Ca2Ag4GaAl3 [P-4m2]
functional: DFT (r2SCAN)
atomic volume: 20.6 Å³/atom

tetragonal MnFeRu4Ga2 [No. 123]
functional: DFT (r2SCAN)
atomic volume: 13.2 Å³/atom

hexagonal Ti3Co2Al3 [No. 189]
functional: DFT (r2SCAN)
atomic volume: 14.6 Å³/atom

trigonal Rb3Ag2CoCl9 [No. 164]
functional: r²SCAN+U+rVV10
atomic volume: 25.0 Å³/atom

tetragonal Cu2MnSiSe4 [No. 121]
functional: DFT (r2SCAN)
atomic volume: 21.6 Å³/atom

rhombohedral ThPu2C2 [No. 166]
functional: DFT (r2SCAN)
atomic volume: 21.8 Å³/atom

InV4Se8 [F-43m]
functional: DFT (r2SCAN)
atomic volume: 22.3 Å³/atom

monoclinic Na2AgPuBr6 [No. 14]
functional: r²SCAN+U
atomic volume: 29.8 Å³/atom